First-principles data

ScPdSi (001) surface in Pnma, no. 62, 3.7 Å thick
functional: r2SCAN+SOC
γ_surf: 1.70 J/m2

Ba2Al in C2/m, (110) surface, 8.8 Å film
functional: DFT (PBEsol)
remark: doubtful: a label or description may not fit the structure that was computed
γ_surf: 0.33 J/m2

LaCu₃P₂ (100) surface in C2/m, no. 12, 19.8 Å thick
functional: DFT (PBEsol)
γ_surf: 1.57 J/m2

Ba₃Ga₄Si₂ (110) surface in C2/m, no. 12, 16.2 Å thick
functional: DFT (PBEsol)
γ_surf: 0.88 J/m2

BaGeAs in P-6m2, (11-20) surface, 13.7 Å film
functional: r2SCAN+SOC
remark: doubtful: it includes the strain energy of another functional's geometry
γ_surf: 0.16 J/m2

ordered ScSe₀.₅S₀.₅ (112̄0) surface in R3m, no. 160, 5.5 Å thick
functional: HSE06 hybrid DFT
remark: doubtful: it includes the strain energy of another functional's geometry
γ_surf: 1.07 J/m2

YScSe₂ (112̄0) surface in R3m, no. 160, 7.6 Å thick
functional: DFT-LDA
remark: doubtful: it includes the strain energy of another functional's geometry
γ_surf: 1.17 J/m2

Cu₂HgGeS₂Te₂ (110) surface in Fmm2, no. 42, 11.6 Å thick
functional: r2SCAN meta-GGA
γ_surf: 0.34 J/m2

TiNb₂Mo₃ (010) surface in Cmm2, no. 35, 11.3 Å thick
functional: r2SCAN meta-GGA
γ_surf: 2.56 J/m2

Ta₃Mo (100) surface in Pmma, no. 51, 9.2 Å thick
functional: r2SCAN+SOC
γ_surf: 2.70 J/m2

ScAgCuIn (110) surface in F4̄3m, no. 216, 9.2 Å thick
functional: AM05
remark: doubtful: it includes the strain energy of another functional's geometry
γ_surf: 1.44 J/m2

Pt2GaSi in P21/m, (001) surface, 12.5 Å film
functional: HSE06 hybrid DFT
remark: doubtful: it includes the strain energy of another functional's geometry
γ_surf: 1.42 J/m2

hafnium germanate (010) surface in P2₁2₁2, no. 18, 10.0 Å thick
functional: r2SCAN meta-GGA
γ_surf: 1.38 J/m2

MgNi2Ga in P4/mmm, (110) surface, 4.1 Å film
functional: DFT (PBEsol)
γ_surf: 1.37 J/m2

NdAl2Ge2 in P-3m1, (11-20) surface, 4.2 Å film
functional: PBEsol+SOC
γ_surf: 1.01 J/m2

Cs₂K₂CdP₂ (112̄0) surface in R3̄m, no. 166, 11.5 Å thick
functional: r2SCAN meta-GGA
γ_surf: 0.26 J/m2

Fe3Si in P63/mmc, (0001) surface, 8.1 Å film
functional: r2SCAN meta-GGA
remark: doubtful
γ_surf: 1.89 J/m2

RuIrCuAl (110) surface in P4mm, no. 99, 6.1 Å thick
functional: r2SCAN+D3(BJ)
γ_surf: 2.72 J/m2

Ca₂LaAg₂Ge₂ (112̄0) surface in R3̄m, no. 166, 9.1 Å thick
functional: PET-OMat-S (machine-learned potential)
γ_surf: 0.76 J/m2

Ba₄Sr₂Ca₃ (001) surface in C2/m, no. 12, 9.9 Å thick
functional: DFT (PBEsol)
γ_surf: 0.40 J/m2

HfZr₂Ag (110) surface in P4/mmm, no. 123, 8.9 Å thick
functional: r2SCAN+D3(BJ)-ATM
γ_surf: 1.94 J/m2

Ti₂Pd₂GaSb (110) surface in I4̄2d, no. 122, 4.3 Å thick
functional: N12
γ_surf: 1.48 J/m2

Sr₄GaBi (001) surface in C2/c, no. 15, 12.3 Å thick
functional: r2SCAN meta-GGA
γ_surf: 0.48 J/m2

LaRu (112̄0) surface in P6₃/mmc, no. 194, 4.9 Å thick
functional: HISS
remark: doubtful: it includes the strain energy of another functional's geometry
γ_surf: 1.05 J/m2

ordered In₀.₅Al₀.₅Se (010) surface in C2/c, no. 15, 12.1 Å thick
functional: MACE-MPA-0 (machine-learned potential)
γ_surf: 0.17 J/m2

CaSnO3 in R-3, (10-11) surface, 18.2 Å film
functional: DFT (PBEsol)
γ_surf: 1.35 J/m2

SrH₄N₂ (001) surface in I4₁/amd, no. 141, 13.6 Å thick
functional: r2SCAN meta-GGA
γ_surf: 0.40 J/m2

ordered Ga₀.₅Al₀.₅As₀.₅Sb₀.₅ (010) surface in Pmm2, no. 25, 6.3 Å thick
functional: WC
remark: doubtful: it includes the strain energy of another functional's geometry
γ_surf: 0.71 J/m2

Ge₂Te₂S (100) surface in Cmc2₁, no. 36, 7.7 Å thick
functional: BEEF-vdW
remark: doubtful: it includes the strain energy of another functional's geometry
γ_surf: 0.10 J/m2

Ta₂MoN₃ (110) surface in Pmc2₁, no. 26, 8.2 Å thick
functional: DFT (PBEsol)
γ_surf: 2.49 J/m2

ordered Ta₀.₂Nb₀.₈Ru (110) surface in P4/m, no. 83, 10.1 Å thick
functional: PET-OMAD-S (machine-learned potential)
γ_surf: 2.48 J/m2

Mn₂Ga₂Ge (101̄0) surface in P3̄m1, no. 164, 3.5 Å thick
functional: DFT (PBEsol)
γ_surf: 1.83 J/m2